First-principles data

compound; space group; case; theory; result
CaMnSi (100) surface; P4/nmm; film thickness 3.9 Å; LDA; "N(E) within ~0.2 eV of E_F 0.987 states/eV per atom; spin polarisation near the Fermi level -39.20 %; largest single-site spin moment (m_max) 2.892 Bohr magnetons"
CdCl2-type CoCl2; -; -; vdW-DF-cx; net magnetization 1.00 μB per atom
IrCoSi4 (11-20) surface; R-3m; film thickness 3.9 Å; SevenNet-l3i5 (machine-learned potential); specific surface energy 1.27 J/m²
rutile SnO2; P42/mnm; P substituting for O, under +2% of biaxial strain in the (001) plane, 1 in 16; LDA; "net spin magnetisation per cell 0.926 Bohr magnetons; largest single-site spin moment (m_max) 0.575 Bohr magnetons"